* clean (110) surface of W, reaction TiCl3* → TiCl2* + Cl* (further dissociation; following TiCl4 → TiCl3* + Cl*; the grafted Ti is bonded to four W of the surface), in-plane supercell area 1.13 nm²: RPBE//r2SCAN+rVV10 (remark: not checked against measurements; the starting surface has a lower form) reaction energy (ΔE_rxn) 0.03 eV, E_rxn to the product, at the best site located -0.23 eV
* In-Ga-Zn oxide (amorphous, 3:1:1 metal atomic ratio), O atom (bonded to 4 In; 3.28 Å from the defect) at interstitial H (charge -1; as a hydroxyl; nearest metals Zn at 2.4 Å, Zn at 2.7 Å, In at 2.7 Å, In at 2.9 Å and In at 2.9 Å): HSE06 on r2SCAN geometries (remark: such values missed their lab check; a learned potential made the glass; metals trap two of the electrons, and in HSE06 such forms are almost never as stable as charge +1; includes a lasting rearrangement of the glass) ¹⁷O C_Q -2.53 MHz
* zinc-blende GaP in F-43m, Tc on Ga's site, charge -1, spin 1/2, about C3v symmetry, nucleus: Ga with 4 P at 2.34 to 2.37 Å, 3.93 Å from the atom with the most spin, mean of 3 alike: DD-PBE0 on HSE06 geometries (remark: the isotropic part lacks core polarization) isotropic hyperfine parameter a(⁶⁹Ga) 256 MHz, Ga-69 dipolar hyperfine constant A_dip (A∥ = A_iso + 2A_dip) 6.71 MHz
* Ru(cod)(CO)3 adsorbed on Ru(0001) precovered with 10.1 H per nm², 1.59 nm² cell, cod: 1,5-cyclooctadiene: optB88-vdW//rev-vdW-DF2 (remark: the same calculation in rev-vdW-DF2 missed its lab check on clean surfaces; a bond is so stretched that an adsorbate may be little more than its pieces; a ligand is bound by another atom than usual; the search may have missed a lower arrangement of the layer) adsorption energy (negative values indicate binding) -3.25 eV, E_ads − E_ads(clean surface), positive if weaker 0.68 eV
* Si(100)-(2×1), with one H on each dimer atom, etch step (*Si)2(*SiH)SiF + HF(g) + H2O(g) → (*Si)2SiF2 + *SiH2 + H2O(g) (HF breaking the Si-Si dimer bond, with H2O as the proton's relay; doped with As; As in place of a subsurface Si, two bonds from the site), 1.18 nm² cell: r2SCAN+rVV10 (remark: not checked against measurements; a state is metallic, and so sensitive to the k-mesh) coadsorption energy E_coads of both reactant molecules (negative = bound) -0.95 eV
* 4H-SiC(0001), with one OH on each top Si atom, ordered monolayer of the silanetriol C7H10O3Si (O-H* + R-Si(OH)3 → O-Si(OH)2R* + H2O, R = benzyl), 3.49 molecules/nm², 2 per cell: r2SCAN+rVV10 on rev-vdW-DF2 geometries (remark: not checked against measurements; on the hexagonally stacked one of this polytype's two terraces; the silanes aren't cross-linked) grafting energy per molecule from the vapour onto the ungrafted surface (favourable when negative) -0.82 eV
* copper dialuminide in I4/mcm, randomly placed In atoms on Al sites, 24.8 defects per 100 lattice sites, i.e. 37% of the Al sublattice: r2SCAN on PBEsol geometries approx. Cu share of PDOS(EF) 38 %, approx. Al share of PDOS(EF) 20 %, approx. In share of PDOS(EF) 42 %
* baddeleyite-type hafnia, C replacing O adjacent to an interstitial Li atom, charge 0, spin 1/2, on the O site with 4 Hf at a mean 2.20 Å, about C1 symmetry, nucleus: O with 3 Hf at 2.04 to 2.15 Å, 2.9 Å from the atom with the most spin: r2SCAN on HSE06 geometries Voronoi atomic spin population ρ 0.032 electrons